compound; system; functional; remark; result
periodic (001) heterostructure of alternating SrTiO3 and LaScO3 perovskite layers; 1/1 cation-layer sequence, fully relaxed, Pc symmetry, pseudocubic axes ordered a ≤ b; DFT-LDA; "not checked against measurements; omits the quantum motion that keeps real SrTiO3 non-polar"; "avg. Ti polar shift ∥ a 0.091 Å; mean Ti polar displacement along the b axis 0.091 Å; avg. Ti polar shift ∥ c 0.014 Å"
anatase TiO2 co-doped with 1 La and 1 Sb on Ti sites per 16 formula units; most stable configuration found, fully relaxed cell, P1 symmetry, ideal anatase axes with a ≤ b; r2SCAN+rVV10; "not checked against measurements; functionals give different space groups; includes local shifts around the defects"; "avg. Ti polar shift ∥ a 0.020 Å; mean Ti polar displacement along the b axis 0.006 Å; avg. Ti polar shift ∥ c 0.037 Å"
8-formula-unit BaTiO3 perovskite supercell with 1 La substituted for Ba and 1 N for O; most stable configuration found, fully relaxed, monoclinic Cm, pseudocubic a ≤ b ≤ c; DFT-LDA; "not checked against measurements; includes local shifts around the defects"; "avg. Ti polar shift ∥ a 0.050 Å; mean Ti polar displacement along the b axis 0.050 Å; avg. Ti polar shift ∥ c 0.087 Å"
rutile-type TiO2 with 1 substitutional Nd on the Ti sublattice and 1 interstitial H per 16-formula-unit cell; stress-free P1 cell, most stable atomic arrangement found, axes from the ideal rutile unit cell (a ≤ b); DFT-LDA; "not checked against measurements; the rutile cell is partly reconstructed; the rutile cell can't hold a distortion that may lower it; undoped rutile TiO2 comes out much too soft; includes local shifts around the defects"; "avg. Ti polar shift ∥ a 0.004 Å; mean Ti polar displacement along the b axis 0.026 Å; avg. Ti polar shift ∥ c 0.024 Å"
perovskite BaTiO3 with 2 Nd for Ba and 1 Ba vacancy in 8 formula units; lowest arrangement found, stress-free, space group P4mm, pseudocubic axes a ≤ b ≤ c; DFT-LDA; "not checked against measurements; includes local shifts around the defects"; "avg. Ti polar shift ∥ a 0.000 Å; mean Ti polar displacement along the b axis 0.000 Å; avg. Ti polar shift ∥ c 0.098 Å"
periodic (110) heterostructure of alternating SrTiO3 and CaTiO3 perovskite layers; 3 and 1 cation planes in turn, stress-free, space group Pnc2, pseudocubic axes a ≤ b; DFT (PBEsol); "not checked against measurements; omits the quantum motion that keeps real SrTiO3 non-polar"; "avg. Ti polar shift ∥ a 0.000 Å; mean Ti polar displacement along the b axis 0.000 Å; avg. Ti polar shift ∥ c 0.111 Å"
anatase TiO2 co-doped with 1 Lu substituting for Ti and 1 interstitial H per 16 formula units; stress-free Pm cell, most stable ordering found, in the frame of the ideal anatase cell with a ≤ b; DFT-LDA; "not checked against measurements; includes local shifts around the defects"; "avg. Ti polar shift ∥ a 0.006 Å; mean Ti polar displacement along the b axis 0.000 Å; avg. Ti polar shift ∥ c 0.003 Å; ionic dipole moment per unit volume from formal charges 0.2 μC cm⁻²"
8-formula-unit BaTiO3 perovskite supercell with 2 La substituted for Ba and 2 Sc for Ti; unstressed Cm phase, single quasi-random configuration, pseudocubic frame with a ≤ b ≤ c; DFT (PBEsol); "not checked against measurements; includes local shifts around the defects"; "avg. Ti polar shift ∥ a 0.094 Å; mean Ti polar displacement along the b axis 0.094 Å; avg. Ti polar shift ∥ c 0.106 Å"
8-formula-unit BaTiO3 perovskite supercell with 1 Y substituted for Ba and 1 Al for Ti; unstressed Cm phase, single quasi-random configuration, pseudocubic frame with a ≤ b ≤ c; DFT-LDA; "not checked against measurements; includes local shifts around the defects"; "avg. Ti polar shift ∥ a 0.019 Å; mean Ti polar displacement along the b axis 0.019 Å; avg. Ti polar shift ∥ c 0.101 Å"
a (001) superlattice of perovskite BaTiO3 and BaSnO3; 1 and 1 cation planes in turn, stress-free, space group Amm2, pseudocubic axes a ≤ b; r2SCAN+rVV10; not checked against measurements; "avg. Ti polar shift ∥ a 0.140 Å; mean Ti polar displacement along the b axis 0.140 Å; avg. Ti polar shift ∥ c 0.000 Å; ionic dipole moment per unit volume from formal charges 14.5 μC cm⁻²"
perovskite SrTiO3 supercell of 8 formula units with 2 Sr replaced by Na and 1 O removed; lowest-energy ordering sampled, stress-free Pm structure, pseudocubic axes labeled so that a ≤ b ≤ c; DFT-LDA; "not checked against measurements; its symmetry isn't settled; omits the quantum motion that keeps real SrTiO3 non-polar; includes local shifts around the defects"; "avg. Ti polar shift ∥ a 0.007 Å; mean Ti polar displacement along the b axis 0.043 Å; avg. Ti polar shift ∥ c 0.000 Å"
periodic (001) heterostructure of alternating SrTiO3 and SrHfO3 perovskite layers; 3/1 cation-layer sequence, fully relaxed, Pc symmetry, pseudocubic axes ordered a ≤ b; DFT-LDA; "not checked against measurements; functionals disagree on how polar it is; omits the quantum motion that keeps real SrTiO3 non-polar"; "avg. Ti polar shift ∥ a 0.020 Å; mean Ti polar displacement along the b axis 0.020 Å; avg. Ti polar shift ∥ c 0.001 Å"